Formula, Case, Functional, Remark, Result
bare C54-phase TiSi₂(001), "C atom (bonded to N and 3 C; C-N 1.44 Å, C-C 1.54 Å) of intact adsorbed W(NtBu)2(NMe2)2, coverage 0.64 per nm²", r²SCAN ΔSCF on r²SCAN+rVV10 geometries, "its lab check passed, but had no case like this; the thin slab distorts; the surface is metastable, as it has a lower form; partly dissociated, with a bond stretched by over 18%; a bond of the surface opens", "EB(C 1s) (EF = 0, calibrated to one experimental line) 286.20 eV"
"bare Si(100), with buckled dimers (p(2×2))", "C atom (in C8H21N2Si; bonded to 3 H and C; one of 6 alike) of reacted SiH2(NHtBu)2 (split into C8H21N2Si (on Si) and H (on Si)), coverage 0.42 per nm²", r²SCAN ΔSCF on r²SCAN+rVV10 geometries, "its lab check passed, but had no case like this; other products may be lower", "C 1s core-level binding energy (CLBE, from the surface's pre-adsorption vacuum level, aligned to one measured peak) 289.98 eV"
clean (001) face of HfO₂ in the monoclinic phase, "C atom (bonded to 2 O, and to O and Hf of the surface) of intact adsorbed CO2, coverage 0.95 per nm²", PBEsol ΔSCF on r²SCAN+rVV10 geometries, "its lab check passed, but had no case like this; the surface is metastable, as it has a lower form; less sure, as electrons probably drifted into a level that the hole pulls down", "C 1s core-level binding energy (CLBE, from the surface's pre-adsorption vacuum level, aligned to one measured peak) 295.59 eV"
"bare θ-TaN(0001), ending in Ta", "C atom (in C5HF6O2; bonded to O and 2 C, and to Ta of the surface; one of 2 alike) of reacted hexafluoroacetylacetone (enol) (split into C5HF6O2 (on Ta) and H (on Ta)), coverage 1.12 per nm²", PBEsol ΔSCF on r²SCAN+rVV10 geometries, "its lab check passed, but had no case like this; the surface is metastable, as it has a lower form; other products may be lower", "EB(C 1s) (EF = 0, calibrated to one experimental line) 285.37 eV"
Ru(0001) with a quarter monolayer of atomic oxygen adsorbed at hcp hollows in a (2×2) arrangement, "C atom (in C12H9Co2O6; bonded to O and Co, and to Ru of the surface) of reacted dicobalt hexacarbonyl tert-butylacetylene (split into C12H9Co2O6 (on O and Ru) and H (on Ru)), coverage 0.57 per nm²", PBEsol ΔSCF on r²SCAN+rVV10 geometries, "its lab check passed, but had no case like this; other products may be lower", "EB(C 1s) (EF = 0, calibrated to one experimental line) 285.68 eV"
pristine GaN(101̄0), "C atom (bonded to 3 H, and to Ga of the surface) of intact adsorbed AlMe3, coverage 1.01 per nm²", HSE06 ΔSCF on r²SCAN+rVV10 geometries, "its lab check passed, but had no case like this; partly dissociated, with a bond stretched by over 18%; at best metastable, as a reacted form is lower", "C 1s core-level binding energy (CLBE, from the surface's pre-adsorption vacuum level, aligned to one measured peak) 289.24 eV"
"hydroxylated α-Al2O3(0001), with 15.3 bridging OH per nm²", "C atom (bonded to 3 H and C; one of 6 alike) of intact adsorbed Al(iBu)3, coverage 0.73 per nm²", PBEsol ΔSCF on r²SCAN+rVV10 geometries, "its lab check passed, but had no case like this", "C 1s core-level binding energy (CLBE, from the surface's pre-adsorption vacuum level, aligned to one measured peak) 288.66 eV"
bare monoclinic ZrO2(001), "C atom (in CH3O; bonded to 3 H and O) of reacted MeOH (split into CH3O (on Zr) and H (on O)), coverage 0.93 per nm²", r²SCAN ΔSCF on r²SCAN+rVV10 geometries, "its lab check passed, but had no case like this; the surface is metastable, as it has a lower form; other products may be lower", "C 1s core-level binding energy (CLBE, from the surface's pre-adsorption vacuum level, aligned to one measured peak) 291.70 eV"
bare β-Ga2O3(010), "C atom (in CHO2; bonded to H and 2 O) of reacted HCOOH (split into CHO2 (on Ga) and H (on O)), coverage 0.73 per nm²", r²SCAN ΔSCF on r²SCAN+rVV10 geometries, "its lab check passed, but had no case like this; the surface is metastable, as it has a lower form; other products may be lower; less sure, as electrons probably drifted into a level that the hole pulls down", "C 1s core-level binding energy (CLBE, from the surface's pre-adsorption vacuum level, aligned to one measured peak) 295.05 eV"
(101) surface of α-cristobalite SiO₂ with a single-silanol density of 4.9 nm⁻², "C atom (in a molecule with no bond to the surface; bonded to 3 H and C; one of 2 alike) of intact adsorbed Et2S, coverage 0.61 per nm²", r²SCAN ΔSCF on r²SCAN+rVV10 geometries, "its lab check passed, but had no case like this", "C 1s core-level binding energy (CLBE, from the surface's pre-adsorption vacuum level, aligned to one measured peak) 290.24 eV"
"La₂O₃(0001) (hexagonal, hydroxylated, 10.0 OH/nm²)", "C atom (in C6H16N2Zr; bonded to 3 H and C; one of 2 alike) of the adsorbed product of the step O-H* + O-Zr(NEtMe)3* → (O)2Zr(NEtMe)2* + HNEtMe (earlier: Zr(NEtMe)4 binds at O-H and loses NEtMe as HNEtMe), coverage 0.83 per nm²", HSE06 ΔSCF on r²SCAN+rVV10 geometries, "its lab check passed, but had no case like this; one of several forms of this termination; the surface is metastable, as it has a lower form; the product may have lower forms; a little less sure, as it converged slowly", "C 1s core-level binding energy (CLBE, from the surface's pre-adsorption vacuum level, aligned to one measured peak) 288.60 eV"
bare Ta(110), "C atom (bonded to H and 2 C, and to 2 Ta of the surface; C-C 1.50 Å, C-surface Ta 2.37 to 2.45 Å) of intact adsorbed pyridine, coverage 0.81 per nm²", RPBE ΔSCF on r²SCAN+rVV10 geometries, "its lab check passed, but had no case like this", "EB(C 1s) (EF = 0, calibrated to one experimental line) 284.21 eV"
β-Si₃N₄ (0001) facet functionalized with NH₂ at 6.0/nm² and NH at 6.0/nm², "C atom (in a molecule with no bond to the surface; bonded to 3 H and C) of intact adsorbed Si(nPr)(OMe)3, coverage 0.67 per nm²", PBEsol ΔSCF on r²SCAN+rVV10 geometries, "its lab check passed, but had no case like this", "C 1s core-level binding energy (CLBE, from the surface's pre-adsorption vacuum level, aligned to one measured peak) 289.35 eV"
"ZnO(0001) (wurtzite, hydroxylated, 5.6 bridging OH/nm²)", "C atom (bonded to H, O and 2 C) of intact adsorbed iPrOH, coverage 0.92 per nm²", HSE06 ΔSCF on r²SCAN+rVV10 geometries, "the slab has an unscreened polarization field; the slab's own field lowers the top's lines by roughly 0.2 eV against the substrate's; at best metastable, as a reacted form is lower; a bond of the surface opens", "C 1s core-level binding energy (CLBE, from the surface's pre-adsorption vacuum level, aligned to one measured peak) 290.17 eV"
adsorbate-free Mo(110), "C atom (bonded to 3 H and C; one of 6 alike) of intact adsorbed 2,2,6,6-tetramethyl-3,5-heptanedione (enol), coverage 0.65 per nm²", r²SCAN ΔSCF on r²SCAN+rVV10 geometries, "its lab check passed, but had no case like this", "EB(C 1s) (EF = 0, calibrated to one experimental line) 284.90 eV"
adsorbate-free Cu(111), "C atom (in C8H24N4Ta; bonded to 3 H and N; one of 8 alike) of the adsorbed product of the step Ta(NMe2)5 → Ta(NMe2)4* + NMe2*, coverage 1.14 per nm²", PBEsol ΔSCF on r²SCAN+rVV10 geometries, "its lab check passed, but had no case like this; the product may have lower forms; the hole is probably overscreened in this small cell", "EB(C 1s) (EF = 0, calibrated to one experimental line) 286.12 eV"